We ran DFT-HSE06 on a neutral Cu vacancy (10-fold site) in Ca2LaCu4Ga2 [C2/m] (27-atom cell) and found that its electronic density of states near the Fermi level (within about 0.4 eV) is 0.448 states/eV per atom. We ran vdW-DF3-opt1 on the neutral point defect V<sub>Mo</sub> in TaNb<sub>2</sub>Mo<sub>2</sub>Si<sub>10</sub> [Fmmm] (periodic cell with 45 atoms) and found that its electronic density of states near the Fermi level (within about 0.4 eV) is 0.369 states/eV per atom. We ran TM on CeIrIn<sub>5</sub> [P4/mmm] and found that its electronic density of states near the Fermi level (within about 0.4 eV) is 0.794 states/eV per atom, its spin polarization near the Fermi level is 41.80 % and its maximum local spin moment is 0.776 μB. When TiMoN [P4/nmm] is calculated with BLYP, the electronic density of states near the Fermi level (within about 0.4 eV) is 0.568 states/eV per atom.